Simulation summary

## CuHg2GaTe3S (space group No. 8)
DFT-PBEsol results
shortest Te nearest-neighbour distance: 2.560 Å
maximum distance from Te to its first-shell neighbors: 2.805 Å

## CdZn2SeTe2 (space group No. 3)
hybrid DFT (HSE06) results
shortest Te nearest-neighbour distance: 2.664 Å
maximum distance from Te to its first-shell neighbors: 2.845 Å

## IrSnTe (space group No. 14)
DFT (r2SCAN) results
shortest Te nearest-neighbour distance: 2.614 Å
maximum distance from Te to its first-shell neighbors: 2.944 Å

## ordered Cd0.75Zn0.25Se0.75Te0.25 (space group No. 8)
hybrid DFT (HSE06) results
shortest Te nearest-neighbour distance: 2.650 Å
maximum distance from Te to its first-shell neighbors: 2.807 Å

## Pb5SnTe6 (space group C2/m)
hybrid DFT (HSE06) results
shortest Te nearest-neighbour distance: 3.199 Å
maximum distance from Te to its first-shell neighbors: 3.283 Å

## BeMg3SeTeS2 (space group Cm)
DFT (r2SCAN) results
shortest Te nearest-neighbour distance: 2.485 Å
maximum distance from Te to its first-shell neighbors: 2.791 Å